{"formula": "alpha-Al2O3", "sg": "R-3c", "case": "interstitial Ta, net spin 1 μB at charge 0 and 2 μB at charge -1, in a metastable form at charge 0", "xc": "DD-r2SCAN", "remark": "one charge is never the lowest (negative U); the spin is unsure; such values missed their lab check", "energy released on relaxing charge state 0 from the equilibrium geometry of charge state -1 to its own [eV]": 2.29}
{"formula": "a-InGaZnO (In:Ga:Zn = 1:2:1)", "case": "O atom (bonded to 3 Ga; 3.51 Å from the defect) at interstitial H (charge -1; as a hydroxyl; nearest metals Zn at 2.5 Å, Zn at 2.5 Å, Ga at 2.6 Å, Ga at 2.6 Å and Ga at 2.9 Å)", "xc": "HSE06 on r2SCAN geometries", "remark": "such values missed their lab check; a learned potential made the glass; metals trap two of the electrons, and in HSE06 such forms are almost never as stable as charge +1; includes a lasting rearrangement of the glass", "C_Q(¹⁷O) [MHz]": 5.09}
{"formula": "dissociation of adsorbed (CH3)3CNH2 into adsorbed CH3C(CH2)(CH3)NH2 and H on Mo(110) at an EtCp precoverage of 2.3 nm⁻²", "case": "supercell area of 1.75 nm²", "xc": "optB88-vdW//rev-vdW-DF2", "remark": "the same calculation in rev-vdW-DF2 missed its lab check on clean surfaces' barriers", "activation barrier relative to the adsorbed reactant [eV]": 0.89}
{"formula": "H2O* → OH* + H* step on the (111) facet of Ir precovered with 1.9 hfac per nm²", "case": "1.61 nm² cell, hfac: hexafluoroacetylacetonate", "xc": "rev-vdW-DF2", "remark": "this method missed its lab check on clean surfaces' barriers; the layer rearranges into a higher form than its reference, and a lower one may exist; the clean surface's cell may differ in width", "TS energy shift, covered minus clean surface, gas-referenced [eV]": -0.08}
{"formula": "Zr in place of one Si atom 0.6 Å below the Co/Si-terminated CoSi(100) surface", "xc": "BEEF-vdW on rescaled rev-vdW-DF2 geometries", "remark": "the same calculation in rev-vdW-DF2 missed its lab check on pure metals; the clean slab may be magnetic", "energy to replace one silicon atom with zirconium using the elemental solids as reservoirs [eV]": 0.32}
{"formula": "amorphous HfO2 with 6.7 OH per nm²", "case": "surface Hf atom (bonded to 6 O, and to Cl of the adsorbate; 3.1 Å below the adsorbate-free surface's top heavy atom) beside the adsorbed product of the step O-H* + O-HfCl3* → (O)2HfCl2* + HCl (earlier: HfCl4 binds at O-H and loses Cl as HCl), coverage 0.84 per nm²", "xc": "r2SCAN ΔSCF on r2SCAN+rVV10 geometries", "remark": "its lab check passed, but had no case like this; one small patch, and a learned potential made the glass; its calibration, in a metal, may not carry over; the product may have lower forms; less sure for a transition metal in a compound", "Hf 4f7/2 core-level binding energy (CLBE, from the surface's pre-adsorption vacuum level, aligned to one measured peak) [eV]": 20.95}
{"formula": "ZnF2 (101) surface", "case": "reaction Zn* + 2 F* + Al(CH3)3(g) → Zn vacancy + ZnF(CH3)(g) + AlF(CH3)2(g) at a top Zn atom (originally bonded to 5 F), 1.32 nm² supercell", "xc": "ωB97M-V//r2SCAN+rVV10", "remark": "r2SCAN+rVV10 missed its lab check on which materials etch", "overall reaction energy, normalized per atom removed [eV]": 2.08}
{"formula": "the reaction RuH2* + H* → RuH* + H2* on Al/Ru-terminated RuAl(110)", "xc": "r2SCAN+rVV10//rev-vdW-DF2", "remark": "this method puts whole depositions too far uphill; the energy of spin polarization is rev-vdW-DF2's; the slab's lower magnetic state isn't used", "energy of reaction with all species adsorbed separately [eV]": 0.29}
{"formula": "wet-etch reaction in which aqueous F⁻ breaks the Si-Si bond of silicon modeled as a Si(SiH3)(OH)2-SiH3 cluster", "case": "associative pathway, 2 additional explicit waters, etchant concentration 1 mol/L", "xc": "ωB97M-V/SMD//B3LYP-D4", "remark": "this method missed its lab check; the change with temperature is unreliable", "effective activation Gibbs energy at 80 °C (maximum rise above the lowest preceding minimum, reactants included) [kJ/mol]": 38.2, "log10 of the Eyring rate constant per bond (s⁻¹) at 80 °C and 1 M etchant": 7.2}
{"formula": "aqueous [Ir(C6H5N3)(OH)(H2O)4]²⁺", "case": "octahedral, singlet, ligand bound by 1 ring N, protonated at ring N; ligand, in any protonation state: benzotriazole", "xc": "ωB97M-V/SMD//B3LYP-D4 with no outer waters", "E_HOMO [eV]": -9.105, "lowest virtual orbital energy εL (possibly a diffuse state) [eV]": 0.025, "solvation energy ΔE_solv in implicit solvent [kJ/mol]": -851.5, "μ (center-of-mass origin) [D]": 7.84}
{"formula": "Ru(0001), with a quarter layer of O in hcp hollows (2×2)", "case": "C atom (bonded to 2 H, N and C; C-N 1.46 Å, C-C 1.53 Å; one of 3 alike) of intact adsorbed Hf(NEtMe)4, coverage 0.57 per nm²", "xc": "r2SCAN+rVV10", "d_C-H [angstrom]": 1.10, "height h above the top non-H atom of the adsorbate-free slab [angstrom]": 4.1}
{"formula": "Si3H8 on Si-terminated tetragonal MoSi2(112) with 2.4 (CH3)3CN nm⁻² preadsorbed", "case": "supercell area of 1.65 nm²", "xc": "rev-vdW-DF2", "remark": "this method missed its lab check on clean surfaces; the clean surface's cell may differ in width", "change in adsorbate binding energy from the clean surface (positive = weakened, negative = strengthened) [eV]": 0.14}
{"formula": "near-interface H interstitial in Al2O3/Ge(001)", "case": "1.8 Å into the amorphous Al2O3 from interface 1, the upper (001) face of Ge against Al2O3, bonded to 1 O at charge +1, bonded to 1 O at charge -1", "xc": "hybrid DFT (HSE06)", "remark": "one site in one model; the H stays a proton, with its electrons on the stack's own atoms", "integrated spin density in charge state -1 [Bohr magnetons]": 0.00, "shortest bond length of the H atom, to O, charge state -1 [angstrom]": 1.018, "partial charge of the hydrogen atom from intrinsic atomic orbitals, charge state -1 [e]": 0.39}
{"formula": "MFM capacitor at V = 0 (film: Pca21 Hf0.5Zr0.5O2 (111), both electrodes: Ru (0001))", "case": "6 cation planes thick, ordered alloy, hcp Ru strained to fit the film, single domain, polarization counted from cubic fluorite, with Ga in place of all the outermost cations and 1/2 O removed for each outermost cation at its top interface, polarized toward the top interface", "xc": "r2SCAN+rVV10", "remark": "not checked against measurements; an interface reacted", "P⊥ (E = 0, mid-film structure, vs. cubic fluorite) [μC/cm²]": 39.7, "D-field in the middle of the film [μC/cm²]": 42.5, "out-of-plane strain εzz in the middle of the film (vs. bulk at the same in-plane lattice constants) [%]": -0.1}
{"formula": "O interstitial at the a-SiO2/a-InGaZnO4 interface, structural model 2", "case": "6.3 Å into the amorphous InGaZnO4 from interface 2, bonded to 1 Ga + 1 In + 1 Zn at charge +2, bonded to 1 Ga + 1 In + 1 Zn at charge -2", "xc": "hybrid DFT (HSE06)", "remark": "one site in one model; the defect moves or rebonds away from this site; this method missed its lab check", "spacing of the (q/q−1) and (q+1/q) charge transition levels, U_eff = ε(q/q−1) − ε(q+1/q), at q = +1 [eV]": 0.21}
{"formula": "GaMe3 adsorbed on GaN(10-10), with one F on each top Ga and one H on each top N", "case": "coverage 1.01 per nm², intact", "xc": "HSE06-D3//r2SCAN+rVV10", "remark": "not checked against measurements; at best metastable, as a reacted form is lower in r2SCAN+rVV10", "adsorption energy, defined as E(adsorbate/surface) − E(surface) − E(free adsorbate) [eV]": -0.86}
{"formula": "single Ru adatom at a close-packed step on vicinal Ag(100)", "xc": "transition-state theory on PBEsol with r2SCAN+rVV10's prefactor", "remark": "the same calculation in r2SCAN+rVV10 missed its lab check on barriers; the adatom is metastable, as it's lower once it enters or rearranges the surface", "single-path rate of adatom descent at the step via the hopping mechanism at 25 °C [s⁻¹]": 7.5e-11, "single-path rate of adatom descent at the step via the hopping mechanism at 100 °C [s⁻¹]": 2.8e-06, "single-path rate of adatom descent at the step via the hopping mechanism at 250 °C [s⁻¹]": 0.46, "single-path rate of adatom descent at the step via the hopping mechanism at 400 °C [s⁻¹]": 360}
{"formula": "non-crystalline Ga-Zn oxide of metal composition Ga:Zn = 2:1", "case": "O atom (bonded to 2 Ga and 1 Zn at 1.81 to 1.94 Å), no defects, quench #5", "xc": "HSE06 on r2SCAN geometries", "remark": "such values missed their lab check; a learned potential made the glass", "C_Q(¹⁷O) [MHz]": 5.19}
{"formula": "adsorbate-free 4H-SiC(11-20)", "case": "etch step Br2(g) → Br (on 1 C and 1 Si) + Br (on 1 Si) (Br2 breaking its Br-Br bond), 1.07 nm² supercell", "xc": "rev-vdW-DF2//r2SCAN+rVV10", "remark": "not checked against measurements", "ΔE_ads before reaction (negative if bound) [eV]": -1.41, "energy of reaction, separated reactants to product [eV]": -1.98, "energy of the lowest-lying product found for the same dissociation relative to the separated reactants (connectivity may differ from that written) [eV]": -3.05}
{"formula": "H-terminated Ge(111) (one H per surface Ge atom)", "case": "etch step (*Ge)3GeBr + HBr(g) → (*Ge)2GeBr2 + *GeH (HBr breaking the Ge-Ge back bond), cell area 1.25 nm²", "xc": "HSE06-D3(BJ)//r2SCAN+rVV10", "remark": "r2SCAN+rVV10 missed its lab check on barriers", "E_act (adsorbed reactants → TS) [eV]": 2.03, "ΔETS vs. isolated reactants [eV]": 1.74, "reverse activation barrier [eV]": 1.29}
{"formula": "wolfram (W)", "sg": "Pm-3n", "case": "Cd diffusing by the vacancy mechanism, substituting for W, as a complex with a vacant W site", "xc": "RPBE on r2SCAN geometries", "remark": "the same calculation in r2SCAN missed its lab check on differences between solutes", "Ea for diffusion, equilibrium cv [eV]": 5.87, "diffusion activation energy at constant vacancy concentration [eV]": 2.40}
{"formula": "amorphous Ga-Zn oxide (Ga:Zn = 5:1)", "case": "Ga atom (bonded to 5 O at 1.84 to 2.03 Å), defect-free, quenched sample 5", "xc": "HSE06 on r2SCAN geometries", "remark": "such values missed their lab check; a learned potential made the glass; the sign means little, as η is near 1", "C_Q(⁷¹Ga) [MHz]": -14.5}
{"formula": "amorphous In-Ga-Zn oxide (In:Ga:Zn = 1:3:2)", "case": "O atom (bonded to 1 In, 1 Ga and 2 Zn; 3.18 Å from the defect) at an O vacancy (charge +2; the missing O was bonded to 1 In and 2 Ga; nearest metals Ga at 2.4 Å, In at 2.5 Å, Ga at 2.5 Å, Zn at 2.9 Å and Zn at 3.3 Å)", "xc": "DFT (r2SCAN)", "remark": "such values missed their lab check; a learned potential made the glass", "C_Q(¹⁷O) [MHz]": 2.24, "EFG asymmetry parameter η": 0.34}
{"formula": "β-Si3N4(0001) with 6.0 OH and 6.0 NH per nm²", "case": "C atom (in C2H5Zn; bonded to 2 H, C and Zn) of the adsorbed product of the step O-H* + ZnEt2 → O-ZnEt* + C2H6, coverage 0.67 per nm²", "xc": "r2SCAN+rVV10", "remark": "the surface is metastable, as it has a lower form; the product may have lower forms", "d_C-H [angstrom]": 1.09, "C-C bond distance [angstrom]": 1.53, "d_C-Zn [angstrom]": 1.90, "height h above the top non-H atom of the adsorbate-free slab [angstrom]": 2.7}
{"formula": "a-SiOₓ (x = 1.5, Si44O66 model)", "case": "reaction Si-Si + H2 → Si-H + H-Si of one molecule with one Si-Si bond, at one 2.36 Å bond picked for a low transition state, with the attacked Si bonded to 2 O and 2 Si, and the leaving Si to 2 O and 2 Si at angles of 97°, 115° and 117° to the bond, before the molecule comes", "xc": "r2SCAN+rVV10", "remark": "the glass is a bond-switching model", "net charge on the attacked Si by Bader partitioning [e]": 1.66, "Bader charge of the leaving silicon [e]": 1.43}
{"formula": "a-InGaZnO (In:Ga:Zn = 4:1:1)", "case": "In atom (neighbours O at 2.13, 2.14, 2.14, 2.17 and 2.21 Å; nearest metal In at 3.00 Å; 2.62 Å from the defect) at an O vacancy holding one H (charge 0; as H on metal; the missing O was bonded to 3 In; nearest metals Ga at 2.0 Å, In at 2.3 Å, In at 2.3 Å, In at 2.6 Å and In at 3.7 Å)", "xc": "HSE06 on r2SCAN geometries", "remark": "not checked against measurements; a learned potential made the glass; the structure isn't a minimum in HSE06; it may ionize in a larger cell; this method's Ga and In couplings were 30 to 70% too small in two measured radicals; the isotropic part lacks core polarization; this form is never the stable one in HSE06", "¹¹⁵In isotropic hyperfine coupling constant [MHz]": 135, "¹¹⁵In hyperfine coupling tensor principal component (smallest in magnitude) [MHz]": 123, "¹¹⁵In hyperfine interaction along the principal axis of second-strongest coupling [MHz]": 124, "principal hyperfine parameter Aii of ¹¹⁵In (largest in magnitude) [MHz]": 158}
{"formula": "gaseous c-C4H2F6", "case": "name: 1,1,2,2,3,3-hexafluorocyclobutane", "xc": "G0W0@ωB97X-D3(BJ)//ωB97X-D3(BJ)", "remark": "not checked against measurements", "vertical ionization energy from occupied level 19 (counted from the HOMO, degenerate levels as one) [eV]": 38.5, "vertical ionization energy from occupied level 20 (counted from the HOMO, degenerate levels as one) [eV]": 40.2}
{"formula": "hydrolytic Si–N scission mediated by aqueous H3PO4 in a SiF3-NHSi(NH2)3 cluster representing silicon nitride", "case": "associative pathway, 3 additional explicit waters, etchant concentration 1 mol/L", "xc": "r2SCAN-D4/SMD//B3LYP-D4", "remark": "this method missed its lab check", "G(INT3, adduct) − G(separated reactants) at 25 °C [kJ/mol]": -32.9, "ΔG_TS4 relative to the sum of the isolated reactants (Si-N scission, T = 25 °C) [kJ/mol]": -34.8, "free energy of the product complex with respect to the isolated reactants at 25 °C [kJ/mol]": -68.2}
{"formula": "a-InGaZnO (In:Ga:Zn = 3:1:1)", "case": "In atom (bonded to 5 O; 3.97 Å from the defect) at an O vacancy with one H 2.2 Å away (charge -1; as H on metal; the missing O was bonded to 2 In and 1 Zn; the metals nearest to the vacant site are In at 1.6 Å, Zn at 1.7 Å, In at 2.4 Å, Ga at 3.3 Å and In at 3.5 Å)", "xc": "HSE06 on r2SCAN geometries", "remark": "such values missed their lab check, which had only other elements; a learned potential made the glass; it may ionize in a larger cell; metals trap two of the electrons, and in HSE06 such forms are almost never as stable as charge +1", "¹¹⁵In NQCC (C_Q) [MHz]": 256}
{"formula": "ScCp2Cl adsorbed on Al/Sc-terminated Al3Sc(111) precovered with 5.4 C2H5 per nm²", "case": "2.03 nm² cell", "xc": "RPBE//rev-vdW-DF2", "remark": "the same calculation in rev-vdW-DF2 missed its lab check on clean surfaces", "energy of adsorption (negative = exothermic) [eV]": 0.48}
{"formula": "amorphous In-Ga oxide (In:Ga = 1:1)", "case": "O atom (bonded to 2 In and 1 Ga; 3.07 Å from the defect) at an O vacancy (charge 0; the missing O was bonded to 3 In and 1 Ga; nearest metals Ga at 1.5 Å, In at 2.0 Å, In at 2.4 Å, In at 2.5 Å and Ga at 3.5 Å)", "xc": "HSE06 on r2SCAN geometries", "remark": "such values missed their lab check; a learned potential made the glass", "C_Q(¹⁷O) [MHz]": 3.97}
{"formula": "gallium(III) arsenide (GaAs)", "case": "Pt in an interstitial position (Pt_i), neutral defects, 1 × 10²⁰ cm⁻³, 300 K, RTA", "xc": "r2SCAN + T-matrix and Boltzmann transport", "remark": "this method missed its lab check; rough, as an atom is too loosely held to be harmonic", "frequency below which phonons contribute 50% of κL [THz]": 2.1, "phonon MFP Λ at κ_cum/κL = 50% [nm]": 59}